Calculations on Chevrel phase LuMo6S8 with isotropic Eliashberg theory in PBEsol yield a superconducting temperature by isotropic Eliashberg theory of 1.8 K. Experiment gives it a superconducting temperature of 2.1 K.

Calculations on tetragonal ZrTaN (space group P4/nmm) with isotropic Eliashberg theory in PBEsol yield a superconducting temperature by isotropic Eliashberg theory of 1.0 K.